compound & symmetry & case & theory & remark & result & experimental value \\
\hline
ilmenite NiTiO3 & R-3 & (0001) surface, 9.2 Å film & PBEsol+U & - & E_vac − E_VBM 5.76 eV & - \\
cubic Rh2As & #225 & Sb incorporated on the As sublattice, 1/8 substitution & DFT (PBEsol) & - & energy of substitution 0.68 eV & - \\
trigonal ordered In0.25Ga0.75Te0.5Se0.5 & #156 & - & SCAN & doubtful: it includes the strain energy of another functional's geometry & formation enthalpy -0.47 eV/atom & - \\
α-quartz GeO2 & P3221 & (0001) surface, 5.7 Å film & optB88-vdW & - & surface formation energy 1.76 J m-2 & - \\
cubic ordered Zn0.25Cd0.75Te & #215 & - & PET-MAD-S 1.6 (machine-learned potential) & - & formation enthalpy -0.58 eV/atom & - \\
AlB2-type VB2 & P6/mmm & neutral B vacancy, 24-atom cell & r2SCAN meta-GGA & - & DOS within ~0.4 eV of EF 0.356 states/eV per atom & - \\
(100) tetragonal LiMnAs surface & #129 & t_film = 3.8 Å & DFT-LDA & not the ground state & DOS within ~0.2 eV of EF 0.819 states/eV per atom; spin polarization near the Fermi level -39.81 %; highest spin moment of any atom 2.771 μB & - \\
Bi2Te2Se & - & two-dimensional structure & PBEsol+D3(BJ) & doubtful & electron affinity 4.68 eV & - \\
(110) cubic TaC surface & #216 & t_film = 17.0 Å & r2SCAN meta-GGA & - & vacuum work function 4.11 eV & TaC (Fm-3m): work function 3.8 eV \\
Sc3AlN4 & R-3m & (11-20) surface, 4.7 Å film & DFT (PBE) & - & electron affinity 3.35 eV & - \\
SnPbO2 & P4/nmm & - & HSE06 hybrid DFT & - & calculated maximum gap around the Fermi energy 1.135 eV; calculated occupied-unoccupied gap 1.135 eV & - \\
Hf3SiO8 & Cmmm & - & MACE-MPA-0 (machine-learned potential) & - & formation enthalpy -3.38 eV/atom & - \\
HfTiO4 & Pc & - & DFT (PBE) & - & cell volume per atom 11.0 Å³/atom & - \\
(110) orthorhombic NiAg2Al5 surface & #25 & t_film = 9.3 Å & DFT (PBEsol) & - & vacuum work function 4.27 eV & - \\
monoclinic ordered Zr0.5Hf0.5Si & #11 & - & r2SCAN meta-GGA & - & DOS within ~0.2 eV of EF 0.213 states/eV per atom & - \\
ordered AlTe0.25Se0.25S0.5 & - & neutral Se vacancy in a sheet, 32 atoms per supercell & LAK & doubtful & E_vac − E_VBM 5.52 eV & - \\